Computed values

B1 Ni3 in I-42m / MACE-MPA-0 (machine-learned potential) / shear modulus (Hill average) 80.32 GPa / Young's modulus (Hill average) 216.5 GPa / elastic constant C11 321.2 GPa / elastic constant C12 232.3 GPa / elastic constant C13 169.8 GPa / elastic constant C33 351.3 GPa